{"formula": "PdSeS", "sg": "P213", "xc": "PET-OMAD-S (machine-learned potential)", "bulk modulus K [GPa]": 95}